the (001) VO surface [P4/nmm] (17.9 Å thick layer) was studied in PBEsol+U, where its E_vac − EF equals 2.70 eV.